Computed values

| Compound | Symmetry | Method | Calculated E_g (direct) [eV] |
|---|---|---|---|
| CdHgZn3Se5 | Imm2 | DD-RSH-CAM | 1.811 |